First-principles data

monoclinic SnPtS4 (space group C2/m) was studied in DFT (PBEsol), where its hole conductivity effective mass (directional harmonic mean) equals 0.466 m_0. orthorhombic Li2Ag2SO (space group Immm) was studied in r2SCAN meta-GGA, where its hole conductivity effective mass (directional harmonic mean) equals 0.875 m_0, its Voigt–Reuss–Hill shear modulus equals 8.38 GPa, its modulus of elasticity (Hill average) equals 23.85 GPa, its max. Γ phonon freq. (computed cell) equals 572.5 cm^-1, its formation energy referenced to the I4/mmm phases of LiAgO and LiAgS equals 17.93 meV/atom and its Poisson's ratio (Voigt–Reuss–Hill average) equals 0.422. Within PBE+D4, monoclinic ordered Al0.625Ga0.375Te0.375Se0.375S0.25 (space group Pm) is found to have a hole conductivity effective mass (directional harmonic mean) of 0.304 m_0. Within DFT (PBE), trigonal LaLuY2O6 (space group P3m1) is found to have a hole conductivity effective mass (directional harmonic mean) of 1.216 m_0. rhombohedral ordered GeTe0.25Se0.75 (space group R3m) was studied in SCAN, where its hole conductivity effective mass (directional harmonic mean) equals 0.270 m_0. Within r2SCAN+rVV10, orthorhombic Li2CaNb2O7 (space group Cmcm) (remark: doubtful) is found to have a hole conductivity effective mass (directional harmonic mean) of 2.215 m_0. orthorhombic ordered In0.6Al0.4As (space group Imm2) was studied in DFT (PBEsol), where its hole conductivity effective mass (directional harmonic mean) equals 0.082 m_0, its Voigt–Reuss–Hill shear modulus equals 31.27 GPa, its modulus of elasticity (Hill average) equals 80.30 GPa, its max. Γ phonon freq. (computed cell) equals 342.2 cm^-1, its Poisson's ratio (Voigt–Reuss–Hill average) equals 0.284 and its empirical Vickers hardness estimate equals 4.722 GPa. Within r2SCAN+rVV10, monoclinic MoSeTe (space group Cm) is found to have a hole conductivity effective mass (directional harmonic mean) of 1.357 m_0. Within DFT (PBE), monoclinic ZrGeSi4N8 (space group Pm) is found to have a hole conductivity effective mass (directional harmonic mean) of 1.271 m_0. Within DFT (PBEsol), monoclinic ordered In0.2Al0.8P0.5As0.5 (space group Cm) is found to have a hole conductivity effective mass (directional harmonic mean) of 0.402 m_0. trigonal ordered Sn0.4Si0.6C (space group P3m1) was studied in r2SCAN meta-GGA, where its hole conductivity effective mass (directional harmonic mean) equals 0.514 m_0. rhombohedral ordered Sn0.5Ge0.5BiSbS4 (space group R3m) was studied in rVV10, where its hole conductivity effective mass (directional harmonic mean) equals 0.736 m_0 and its max. Γ phonon freq. (computed cell) equals 257.0 cm^-1. Within mBJ, tetragonal ordered NaTa0.5Nb0.5O3 (space group P4/m) (remark: doubtful) is found to have a hole conductivity effective mass (directional harmonic mean) of 1.880 m_0. monoclinic GeHfSiO6 (space group P2) was studied in DFT (PBEsol) (remark: doubtful), where its hole conductivity effective mass (directional harmonic mean) equals 2.574 m_0. PbI2 (space group Cmce) was studied in rev-vdW-DF2 (remark: doubtful), where its hole conductivity effective mass (directional harmonic mean) equals 0.809 m_0. Within DFT-LDA, a 2D sheet of ordered Sb2Se1.5Te0.75S0.75 is found to have a hole conductivity effective mass (directional harmonic mean) of 0.555 m_0 and an enthalpy of mixing from the two-dimensional end members Sb4Se3Te3 and Sb4Se3S3 of the same structure type of 7.898 meV/atom. orthorhombic ordered W0.25Mo0.75O3 (space group Amm2) was studied in r2SCAN+rVV10, where its hole conductivity effective mass (directional harmonic mean) equals 1.763 m_0. orthorhombic CdZnSiO4 (space group I212121) was studied in DFT (PBEsol) (remark: doubtful), where its hole conductivity effective mass (directional harmonic mean) equals 4.444 m_0. trigonal ZrSSe (space group P3m1) was studied in PBE+D3(BJ), where its hole conductivity effective mass (directional harmonic mean) equals 0.358 m_0. Within rev-vdW-DF2, Sn2Ge2SSe3 (space group Pm) is found to have a hole conductivity effective mass (directional harmonic mean) of 0.263 m_0. Within PBE+D4, a 2D sheet of rhombohedral ordered InTe0.5Se0.5 (space group R3m) (1 layer) is found to have a hole conductivity effective mass (directional harmonic mean) of 0.221 m_0. tetragonal RhTaO4 (space group I41md) was studied in DFT (PBE), where its hole conductivity effective mass (directional harmonic mean) equals 1.407 m_0. Within WC, trigonal MgCd2SeTe2 (space group P3m1) is found to have a hole conductivity effective mass (directional harmonic mean) of 0.208 m_0. monoclinic Ge4NF4Cl (space group Cm) was studied in rVV10 (remark: doubtful), where its hole conductivity effective mass (directional harmonic mean) equals 1.527 m_0. triclinic ordered In0.5Al1.5BN3 (space group P1) was studied in DFT (PBE) (remark: doubtful: the cells may differ in a second way, such as a distortion that only some of them made, so their differences needn't come from the stated change), where its hole conductivity effective mass (directional harmonic mean) equals 1.678 m_0. A 2D sheet of ordered MoSe0.5S0.5Te was studied in DFT (PBEsol), where its hole conductivity effective mass (directional harmonic mean) equals 1.813 m_0. A sheet of In3AlGa2Se6 was studied in revTPSS, where its hole conductivity effective mass (directional harmonic mean) equals 2.703 m_0. rhombohedral ordered GaP0.6As0.4 (space group R3m) was studied in DFT-LDA, where its hole conductivity effective mass (directional harmonic mean) equals 0.145 m_0. Within PBE+U, MgZnRh4O8 (space group F-43m) is found to have a hole conductivity effective mass (directional harmonic mean) of 2.477 m_0. Within DFT (PBE), Li2TaNbO6 (space group R-3) is found to have a hole conductivity effective mass (directional harmonic mean) of 1.711 m_0. A 2D sheet of r-boron nitride (2 layers) was studied in DFT-LDA, where its hole conductivity effective mass (directional harmonic mean) equals 1.294 m_0. monoclinic Ga2Te2Se (space group Cc) was studied in DFT (PBEsol), where its hole conductivity effective mass (directional harmonic mean) equals 0.316 m_0.